Calculated properties

compound; symmetry; system; functional; remark; result; experiment
MnMoN2; P-6m2; -; r²SCAN; -; "density of states within about 0.4 eV of the Fermi level 0.398 states/eV per atom; largest spin moment on one atom 2.586 μB"; -
MnAu; Pm-3m; on the lattice of MnZn; SCAN; -; "density of states within about 0.4 eV of the Fermi level 0.414 states/eV per atom; largest spin moment on one atom 3.919 μB"; unstrained MnAu (CsCl type, tetragonally distorted at room temperature, P4/mmm): ordered moment = 4.6 μB (for Mn, extrapolated to 0 K)
CHf3N2; No. 164; -; PBEsol; -; density of states within about 0.4 eV of the Fermi level 0.244 states/eV per atom; -
HfSi8Ti2Zr; No. 8; -; LDA; -; density of states within about 0.4 eV of the Fermi level 0.277 states/eV per atom; -
HfMo4N6Zr; No. 149; +1% biaxial strain in the (0001) plane, other dimensions held; PBEsol; -; "density of states within about 0.4 eV of the Fermi level 0.321 states/eV per atom; energy relative to the unstrained cell 4.687 meV/atom; mean in-plane stress, positive in tension 7.016 GPa"; -
CoFe3Ni2; No. 12; +3% biaxial strain in the (001) plane, other dimensions held; PBE; -; "density of states within about 0.4 eV of the Fermi level 0.965 states/eV per atom; spin polarisation near the Fermi level -56.08 %; largest spin moment on one atom 2.733 μB; energy relative to the unstrained cell 25.14 meV/atom; mean in-plane stress, positive in tension 10.86 GPa"; -
Al8CuNiTi2; No. 123; -; r²SCAN; -; "density of states within about 0.4 eV of the Fermi level 0.668 states/eV per atom; spin polarisation near the Fermi level -15.41 %; largest spin moment on one atom 0.520 μB"; -
GdFeO3-type O3RuSr; -; -; PBE; -; density of states within about 0.4 eV of the Fermi level 0.832 states/eV per atom; -
Mo4AlS8; F-43m; at 4.5 GPa; rSCAN; -; "density of states within about 0.4 eV of the Fermi level 0.447 states/eV per atom; spin polarisation near the Fermi level -23.90 %; largest spin moment on one atom 0.198 μB"; -
Ti2HfO5; Cm; -2.4% biaxial strain in the (001) plane; PBE; -; density of states within about 0.4 eV of the Fermi level 0.306 states/eV per atom; -
Se4SnW; No. 31; -; LAK; -; density of states within about 0.4 eV of the Fermi level 0.351 states/eV per atom; -
TiZn2; P63/mmc; -; r²SCAN; -; "density of states within about 0.4 eV of the Fermi level 0.441 states/eV per atom; spin polarisation near the Fermi level -4.95 %; largest spin moment on one atom 1.119 μB"; -
O4TaTi; No. 31; +2% biaxial strain in the (100) plane, other dimensions held; LAK; -; "density of states within about 0.4 eV of the Fermi level 0.418 states/eV per atom; spin polarisation near the Fermi level 59.05 %; largest spin moment on one atom 0.583 μB"; -
xifengite (Fe5Si3); -; +1% biaxial strain in the (0001) plane; PBE; -; "density of states within about 0.4 eV of the Fermi level 0.855 states/eV per atom; spin polarisation near the Fermi level -51.20 %; largest spin moment on one atom 1.919 μB; energy relative to the unstrained cell 2.813 meV/atom; mean in-plane stress, positive in tension 3.832 GPa"; unstrained Fe5Si3 (D8_8 (Mn5Si3 type), P63/mcm): ordered moment = 1.05 μB (for Fe, 0 K, 4d site)
Mo2NbS8W; No. 25; at 1.5 GPa; PBEsol; doubtful; density of states within about 0.4 eV of the Fermi level 0.237 states/eV per atom; -
cinnabar-phase HgSe; -; -; PBE; -; density of states within about 0.4 eV of the Fermi level 0.351 states/eV per atom; -